Simulation summary

scalar-relativistic r2SCAN predicts that a pair of neutral Fe and I atoms in vacuum (lowest electronic state found) has a HOMO level at 0.3 Å separation of -3.15 eV, a HOMO level at 0.35 Å separation of -4.62 eV, a HOMO level at 0.4 Å separation of -5.77 eV, a HOMO level at 0.45 Å separation of -6.88 eV, a HOMO level at 0.5 Å separation of -6.02 eV and a HOMO level at 0.6 Å separation of -5.83 eV.